{"compound": "amorphous oxide of Ga and Zn in the atomic ratio 2:1", "system": "Zn atom (bonded to 4 O; 3.65 Å from the defect) at interstitial H (charge -1; as H on metal; nearest metals Zn at 1.7 Å, Ga at 1.7 Å, Ga at 2.8 Å, Ga at 3.0 Å and Ga at 3.4 Å)", "method": "LAK on r2SCAN geometries", "remark": "such values missed their lab check; a learned potential made the glass; usually not the lowest form at this charge", "C_Q(⁶⁷Zn) [MHz]": 22.5}
{"compound": "amorphous oxide of Ga and Zn in the atomic ratio 1:2", "system": "Zn atom (bonded to 4 O; to 5 O without the defect; 3.29 Å from the defect) at an O vacancy (charge +2; the missing O was bonded to 1 Ga and 3 Zn; nearest metals Zn at 2.1 Å, Zn at 2.3 Å, Zn at 2.5 Å, Ga at 3.1 Å and Zn at 3.3 Å)", "method": "DFT-r2SCAN", "remark": "such values missed their lab check; a learned potential made the glass; includes a lasting rearrangement of the glass", "C_Q(⁶⁷Zn) [MHz]": 33.6, "η_Q": 0.53}
{"compound": "amorphous In-Ga-Zn-O (In:Ga:Zn = 2:1:3)", "system": "Zn atom (bonded to 4 O; to 5 O without the defect; 2.30 Å from the defect) at an O vacancy (charge +2; the missing O was bonded to 1 Ga and 3 Zn; nearest metals Zn at 2.3 Å, Zn at 2.4 Å, Zn at 2.6 Å, Ga at 3.0 Å and Zn at 3.4 Å)", "method": "LAK on r2SCAN geometries", "remark": "such values missed their lab check; a learned potential made the glass", "C_Q(⁶⁷Zn) [MHz]": -16.2}
{"compound": "amorphous oxide of In and Zn in the atomic ratio 1:5", "system": "Zn atom (bonded to 4 O at 1.88 to 2.03 Å), defect-free, quenched sample 3", "method": "HSE06 on r2SCAN geometries", "remark": "such values missed their lab check; a learned potential made the glass", "C_Q(⁶⁷Zn) [MHz]": 34.3}